Calculated properties

Ta2Nb4MoC7 (R-3m), B substituting for C (site 2 of 4), 4.76% B | r2SCAN | density of states within about 0.4 eV of the Fermi level: 0.375 states/eV per atom
MgY2GeO6 (R-3), neutral Ge vacancy, 40-atom cell, from the pure elements | r2SCAN | defect formation energy: 11.15 eV
CdZn4Te5 (Cm) | PBEsol | transverse speed of sound in a polycrystal: 1.931 km/s | elastic Debye temperature: 209.1 K
CsCl-type LiTl, (1 1 0) slab, 12.1 Å slab | r2SCAN (remark: doubtful) | surface energy: 0.48 J/m²
Ta2VFe3 (P6_3/mmc), (10-10) slab, 8.4 Å slab | r2SCAN (remark: doubtful) | density of states within about 0.2 eV of the Fermi level: 0.964 states/eV per atom | spin polarisation near the Fermi level: -0.21 % | largest spin moment on one atom: 2.622 μB
WV2O6 (P4_2/mnm), N_O center (site 2 of 2), N doping level: 8.33% | r2SCAN | density of states within about 0.4 eV of the Fermi level: 0.328 states/eV per atom | spin polarisation near the Fermi level: 99.54 % | net spin moment of the cell: 7 μB | largest spin moment on one atom: 1.517 μB
Ir3CuAl4 (P4/mmm), N_i (q = 0) center, 32-atom supercell, referenced to the pure elements | PBEsol | defect formation energy: 0.72 eV
SnSiTe3 (P-1), Sb_Sn center, site fraction 1/6 | r2SCAN | substitution energy: 0.59 eV
Cu2HgSnS2Te2 (C2), V_Hg (q = 0) center, calculated in a cell of 32 atoms | HSE06 (remark: doubtful: the run may have ended in a false, metastable or unconverged electronic or spin state) | density of states within about 0.4 eV of the Fermi level: 0.316 states/eV per atom
YFeF6 (Fm-3m), (001) surface, 4.1 Å film | r2SCAN | electron affinity: 5.14 eV
chalcopyrite ZnSiP2 (I-42d), Rh_Zn center, site fraction 1/8 | PBEsol | calculated gap between filled and empty levels: 0.000 eV
Ag2SiSeTe2 (Cmc2_1), (0 1 0) slab, 11.1 Å slab | r2SCAN+D4 | ionization potential: 5.23 eV